Crystal  Symmetry  Theory  Result  observed
Sr3NiAs2S2  Cmcm, No. 63  r2SCAN  density 3.75 g/cm³; energy above competing phases 236 meV/atom; cohesive energy 4.10 eV/atom  -
Ba2CdZrO5  Ima2, No. 46  r2SCAN  density 6.09 g/cm³; energy above competing phases 51 meV/atom; cohesive energy 5.64 eV/atom  -
Ba2Be2Al2O7  P312, No. 149  r2SCAN  density 4.05 g/cm³; energy above competing phases 15 meV/atom; cohesive energy 6.12 eV/atom  -
CuNbO3  C2/m, No. 12  r2SCAN+U  density 4.69 g/cm³; energy above competing phases 40 meV/atom  -
InSnTe3  R3m, No. 160  r2SCAN  density 6.16 g/cm³; cohesive energy 2.80 eV/atom; states at Fermi level 0.357 per eV per atom  -
Nb2O5 (niobium(V) oxide)  Pnma, No. 62  r2SCAN  density 4.48 g/cm³; energy above competing phases 87 meV/atom; cohesive energy 6.67 eV/atom  Nb2O5 (phase not stated): density 4.5 g/cm³, cohesive energy 6.85 eV per atom (atomization enthalpy at 298 K, from measured heats, thermochemical cycle)
Ca2Pd9Hg  P4/mmm, No. 123  r2SCAN  density 10.23 g/cm³; energy above competing phases 51 meV/atom; cohesive energy 3.85 eV/atom; states at Fermi level 0.87 per eV per atom  -
NaZnSnPS  R3m, No. 160  r2SCAN+rVV10  density 3.96 g/cm³; energy above competing phases 49 meV/atom; cohesive energy 3.23 eV/atom  -
orthorhombic magnesium silicon nitride  -  r2SCAN  density 3.15 g/cm³; cohesive energy 5.36 eV/atom  density 3.12 g/cm³ (X-ray density, X-ray powder diffraction)
Mg2Ta3Mo2Si2N10  R3m, No. 160  r2SCAN  density 8.24 g/cm³; energy above competing phases 75 meV/atom; cohesive energy 6.18 eV/atom; states at Fermi level 0.13 per eV per atom  -
Ac6Sb5F3  P2/c, No. 13  r2SCAN+rVV10  density 7.66 g/cm³; energy above competing phases 69 meV/atom; cohesive energy 5.16 eV/atom  -
Li2NiGa  F-43m, No. 216  PBEsol  density 4.84 g/cm³; energy above competing phases 8 meV/atom; states at Fermi level 0.44 per eV per atom  -
Y2CoOs3Si4  P42/nnm, No. 134  r2SCAN  density 9.43 g/cm³; energy above competing phases 1 meV/atom; cohesive energy 6.38 eV/atom; states at Fermi level 0.46 per eV per atom  -
CaNbGa4S  P4/nmm, No. 129  r2SCAN  density 5.66 g/cm³; energy above competing phases 185 meV/atom; cohesive energy 3.98 eV/atom; states at Fermi level 0.23 per eV per atom  -
Sc16Ge11I  P-4  r2SCAN  density 4.77 g/cm³; energy above competing phases 77 meV/atom; cohesive energy 4.75 eV/atom; states at Fermi level 0.60 per eV per atom  -
Al2GeS4  P-3m1, No. 164  r2SCAN+D4  density 2.85 g/cm³; energy above competing phases 108 meV/atom  -
Sc3Hf2TiC4  P3m1, No. 156  r2SCAN  density 6.54 g/cm³; energy above competing phases 29 meV/atom; cohesive energy 6.79 eV/atom; states at Fermi level 0.43 per eV per atom  -
pyrochlore La2Ti2O7  Fd-3m  r2SCAN+U  density 5.68 g/cm³; energy above competing phases 53 meV/atom  La2Ti2O7 (P21): density 5.6 g/cm³
Ti2MoBe  P4/mmm  r2SCAN  density 5.77 g/cm³; energy above competing phases 61 meV/atom; cohesive energy 4.80 eV/atom; states at Fermi level 0.95 per eV per atom  -
NaNbTeO6  R3, No. 146  r2SCAN  density 5.08 g/cm³; energy above competing phases 10 meV/atom; cohesive energy 4.94 eV/atom  -
Pb3V2O9  P21/m, No. 11  r2SCAN+U  density 6.77 g/cm³; energy above competing phases 36 meV/atom  -
NaGdGe30Te24Se8  R3m, No. 160  r2SCAN+rVV10  density 5.89 g/cm³; energy above competing phases 81 meV/atom; cohesive energy 3.40 eV/atom  -
NaLuF4  P3  r2SCAN  density 6.56 g/cm³; energy above competing phases -41 meV/atom; cohesive energy 5.44 eV/atom  -
NdSc7Hf8N16  R-3m  r2SCAN  density 9.28 g/cm³; energy above competing phases 33 meV/atom; states at Fermi level 0.23 per eV per atom  -